Simulation summary

tetragonal InGaTe5 in I-4 was studied in HSE06, where its theoretical E_g equals 1.65 eV.

Within WC, Fe2CuAl3 in P4/mmm (+1.5% uniaxial strain along [110], other dimensions held) is found to have a theoretical E_g of 0.00 eV.